N replacing O near the interface of an amorphous HfO2 layer on amorphous InGa3Zn2O8, 1.9 Å into the amorphous HfO2 from interface 1, at a site bonded to 3 Hf + 1 Zn by DFT-r2SCAN (remark: one site in one model; a metastable level in HSE06; includes a wider rearrangement of the stack; the same calculation in HSE06 missed its lab check) => thermodynamic transition level ε(+2/+1) relative to the valence band maximum of amorphous InGa3Zn2O8 1.33 eV
Cu replacing Ga near the interface of an amorphous Al2O3 layer on amorphous InGa3Zn2O8, 0.4 Å into the amorphous InGa3Zn2O8 from interface 1, at a site bonded to 4 O by TASK (remark: one site in one model; the glass itself may hold the carrier; not converged with the cell's size) => thermodynamic transition level ε(-1/-2) relative to the valence band maximum of amorphous InGa3Zn2O8 2.44 eV